Q: What does r2SCAN give for Fe2SbTe3 (Pm)?
A: The formation energy is -0.03 eV per atom.

Q: What does r2SCAN+U+rVV10 give for Cr2O3F (Amm2)?
A: The formation energy is -2.37 eV per atom.

Q: What does r2SCAN give for NaTaF6 (Fm-3m)?
A: The formation energy is -3.47 eV per atom.

Q: What does PBE give for KTb2CuSe4 (Cmcm)?
A: The formation energy is -1.52 eV per atom.

Q: What does r2SCAN give for shandite-type Pd3Pb2Se2?
A: The formation energy is -0.46 eV per atom.

Task: estimate the r2SCAN result for Na2HgSn (P63/mmc).
Answer: formation energy -0.29 eV per atom

Q: What does HSE06 give for NiFeO(PO4) (C2/c)?
A: The formation energy is -2.00 eV per atom.

Q: What does r2SCAN+U give for CoFe8Ga3O16 (P1)?
A: The formation energy is -1.75 eV per atom.

Task: estimate the HSE06 result for Sr3Lu8CdO16 (Pm).
Answer: formation energy -3.27 eV per atom

Q: What does r2SCAN+U give for LiCr2O5 (C2/c)?
A: The formation energy is -1.98 eV per atom.

Task: estimate the r2SCAN result for HfNi3H4 (Pmn21).
Answer: formation energy -0.25 eV per atom

Q: What does PBE give for Ba2Au2Te2S (R-3m)?
A: The formation energy is -1.11 eV per atom.

Q: What does r2SCAN give for Na2Gd2Ti3O10 (I4/mmm)?
A: The formation energy is -3.21 eV per atom.

Q: What does r2SCAN give for ThOs4B4 (P42/n)?
A: The formation energy is -0.48 eV per atom.

Q: What does r2SCAN give for body-centered cubic Ra?
A: The formation energy is 0.00 eV per atom.

Task: estimate the r2SCAN+rVV10 result for CsK2As7 (P-1).
Answer: formation energy -0.44 eV per atom

Q: What does r2SCAN+rVV10 give for Tl4SnTe3 (R-3m)?
A: The formation energy is -0.29 eV per atom.

Q: What does r2SCAN+D4 give for O (Aea2)?
A: The formation energy is 0.53 eV per atom.

Q: What does r2SCAN+rVV10 give for PbCN2 (Pnma)?
A: The formation energy is 0.03 eV per atom.

Task: estimate the r2SCAN result for Sm2SnS5 (Pbam) (no spin).
Answer: formation energy -1.69 eV per atom

Q: What does r2SCAN give for BaInSn (Imm2)?
A: The formation energy is -0.67 eV per atom.

Task: estimate the r2SCAN+rVV10 result for Rb(HF)F·H2O (Cc).
Answer: formation energy -1.84 eV per atom

Q: What does PBE give for KCr2O4 (C2/m)?
A: The formation energy is -1.92 eV per atom.

Q: What does r2SCAN+U give for Fe5O5F3 (P1)?
A: The formation energy is -1.89 eV per atom.